crystal; symmetry; case; method; remark; result
Si0.5Ge0.5(100)-(2×1), with one H on each dimer atom; -; "band of the antisymmetric C-H stretch of CH3 bonded to N (mixed with the antisymmetric C-H stretch of CH3 bonded to C; the higher in wavenumber of 2 such; one mode per cell) at the reacting site after the step Si-H* + Hf(NEtMe)4 → Si-Hf(NEtMe)3* + HNEtMe, 1.2 nm² cell"; r²SCAN+rVV10; "one random arrangement of the alloy; the product may have lower forms"; "average interatomic distance in the bonds that stretch 1.093 angstrom; Cartesian force constant of the bonded pair projected onto the bond axis 29.8 eV/Å²; share of the assigned vibration in the band 79 %"
tetragonal NbAs; I4₁md; freestanding 2.95-nm-thick (001)-oriented thin film, thickness: 20 atomic layers, faces: nonequivalent, top termination: Nb, top-face adsorbate: H (ordered, 8.3 atoms/nm²), T: 300 K, current: in-plane <100> axis of lower conductance, projection: atomic spheres; r²SCAN; "magnetic here, unlike the bulk, perhaps spuriously; its moments are unsure; functionals differ widely on its moments; not relaxed again in its lowest spin state; another spin state competes"; "layer-resolved ballistic conductance fraction (layer 18 from the top, As plane) 1.9 %; layer-resolved ballistic conductance fraction (layer 19 from the top, Nb plane) 10.4 %; layer-resolved ballistic conductance fraction (layer 20 from the top, As plane) 9.6 %"
clean Co(0001) surface; -; "band of the skeletal bend at CH bonded to two C and Co (mixed with the Co-C stretch of CH bonded to two C and Co; the lower in wavenumber of 2 such; one mode per cell) at the reacting site after the step aniline → NHPh* + H* (aniline dissociates at a bond to H), cell area 0.8 nm²"; GGA-PBEsol; "such values missed their lab check in r2SCAN+rVV10; the product may have lower forms"; harmonic normal-mode frequency 519 cm^-1
GaCl₃ adsorbed at the bare (1̄11) face of monoclinic HfO₂; -; undissociated, 0.76 molecules/nm²; r²SCAN+rVV10; -; "surface deformation energy 0.79 eV; energy cost of distorting the adsorbate from its free geometry to its adsorbed geometry 0.83 eV; interaction energy between the distorted adsorbate and distorted surface -4.68 eV; ΔEc,nl on adsorption (nonlocal dispersion term) -0.43 eV; ΔZPE_ads 0.03 eV; highest-frequency harmonic mode of the adsorbate 425 cm^-1"
hydroxyl-covered monoclinic ZrO₂(1̄11) with 4.5 bridged OH groups per nm²; -; those unreacted O-H bonds that were held in place (1 per cell) around the step O-H* + HfCl4 → O-HfCl3* + HCl, cell area 1.3 nm²; finite-field PBEsol; "not checked against measurements; each bond is taken as a local mode"; ΣI_IR of their stretches (before the step, E ∥ surface normal) 4 km/mol
hexagonal TaSi₂; P6₂22; vacancy-assisted Rh migration, replacing tantalum, with a tantalum-site vacancy as its partner; RPBE on r²SCAN geometries; "not checked against measurements; an upper bound; a lower path may be missing; activation energies built on it missed their lab check"; "activation energy for migration in three dimensions 5.20 eV; highest transition-state energy among the impurity hops, referenced to the ground-state impurity–vacancy complex 3.36 eV"
Zn₂SnO₄ (P₄₁₂₂) with 3.12% of the Zn atoms replaced by Ge (7.7×10²⁰ cm⁻³); -; neutral dopants in a periodic supercell, site with 6 O neighbours, lattice fixed at the undoped host's r2SCAN values, site symmetry 2; r²SCAN; "not checked against measurements; another form is close in energy, and other methods may prefer it"; "lattice strain Δc/c₀ at zero stress 0.293 %; fractional change in lattice spacing normal to c if the supercell were relaxed 0.171 %; dopant lattice expansion coefficient β = (Δa/a)/N 2.75 Å3; calculated bandgap shift caused solely by the dopants' lattice strain -0.029 eV"
hexagonal TaN; P6̄m2; Cr in an interstitial position (Crᵢ); RPBE on r²SCAN geometries; not checked against measurements; Cr defect formation energy (reference: elemental bulk Cr) 8.35 eV
hydroxylated anatase TiO2(001), with 4.7 terminal OH per nm²; -; "C atom (bonded to 3 H and C; one of 3 alike) of intact adsorbed NEt3, coverage 0.78 per nm²"; PBEsol ΔSCF on r²SCAN+rVV10 geometries; "the real surface's full reconstruction is left out; at best metastable, as a reacted form is lower"; EB(C 1s) (adsorbate-free surface E_vac = 0, calibrated to one experimental line) 289.99 eV
surface-hydroxylated (0001) α-Al₂O₃ (areal density of bridging OH = 15.3 nm⁻²); -; "N atom (bonded to 2 C and Ta; accepting an H bond from O; one of 3 alike) of intact adsorbed Ta(NtBu)(NMe2)3, adsorbed at an areal density of 0.73/nm²"; r²SCAN ΔSCF on r²SCAN+rVV10 geometries; its lab check passed, but had no case like this; EB(N 1s) (adsorbate-free surface E_vac = 0, calibrated to one experimental line) 402.31 eV
H₂O₂-induced Nb–N bond breaking without O–O dissociation at an oxidized niobium nitride surface in water (cluster model: NbO(OH)₂-NHNbO(OH)₂); -; 3 additional explicit water molecules, 1 M etchant, pathway in which the metal first binds the incoming group; r²SCAN-D4/SMD//B3LYP-D4; "this method missed its lab check; in ωB97M-V/SMD it lies below a neighboring minimum, so is no barrier from that side; includes the metal's uptake of water; the metal may hold too few waters; forms with a further bridge, which can be much lower, were left out"; Gibbs free energy of the first transition state (Nb-O bond formation) relative to the separated reactants at 25 °C -66.4 kJ mol⁻¹
amorphous oxide of In and Ga in the atomic ratio 1:2; -; "Ga atom (bonded to 4 O; 2.52 Å from the defect) at interstitial H (charge +1; as a hydroxyl; nearest metals Ga at 2.5 Å, Ga at 2.6 Å, Ga at 2.8 Å, Ga at 2.9 Å and In at 3.1 Å)"; LAK on r²SCAN geometries; "such values missed their lab check; a learned potential made the glass; includes a lasting rearrangement of the glass"; ⁷¹Ga quadrupole coupling constant (C_Q) -15.8 MHz
amorphous 5:1:6 indium-gallium-zinc oxide; -; "O atom (bonded to 2 In and 2 Zn; 3.25 Å from the defect) at interstitial H (charge -1; as H on metal; nearest metals Zn at 1.6 Å, Zn at 1.7 Å, In at 3.1 Å, In at 3.4 Å and Zn at 3.4 Å)"; r²SCAN; "such values missed their lab check; a learned potential made the glass; usually not the lowest form at this charge; includes a lasting rearrangement of the glass"; "C_Q (e²qQ/h) of ¹⁷O 2.70 MHz; electric field gradient asymmetry parameter 0.35"
Si diffusion in bulk fcc Ir; -; -; r²SCAN; this method missed its lab check; diffusion activation energy Q, including any defect formation 3.21 eV
cleavage of the Si–O bond by HF in water for the Si(OH)₂F-OSi(OH)₃ cluster model of SiO₂; -; A-type (associative) path, +1 explicit H2O, 1 M etchant; DLPNO-CCSD(T)/CBS//B3LYP-D4 plus ωB97M-V/SMD solvation; this method missed its lab check; "G_rel of the reactant complex (RC) at 25 °C, with the infinitely separated reactants set to zero 21.8 kJ mol⁻¹; ΔG_TS1 referenced to the separate reactants (Si–F bond making and H transfer, T = 25 °C) 56.2 kJ mol⁻¹; Gibbs free energy of the first intermediate (adduct) relative to the separated reactants at 25 °C 42.9 kJ mol⁻¹; Gibbs energy ΔG of the 2nd intermediate (addition complex) relative to the infinitely separated reactants at 25 °C 22.6 kJ mol⁻¹; G(TS3, 2 H transfers) − ΣG(isolated reactants) at 25 °C 63.0 kJ mol⁻¹; Int3 adduct free energy vs. free reactants (25 °C) 38.8 kJ mol⁻¹"
amorphous SiOₓ with x = 1.75 (modelled as Si40O70); -; reaction Si-Si + NH3 → Si-NH2 + H-Si of one molecule with one Si-Si bond, at one 2.37 Å bond picked for a low transition state, with the attacked Si bonded to 3 O and 1 Si, and the leaving Si to 3 O and 1 Si at angles of 107°, 110° and 112° to the bond; rev-vdW-DF2 on r²SCAN+rVV10 geometries; "the same calculation in r2SCAN+rVV10 missed its lab check on reaction energies; the glass is a bond-switching model"; reaction energy relative to the gas-phase molecule and the pristine glass (negative = exothermic) -0.49 eV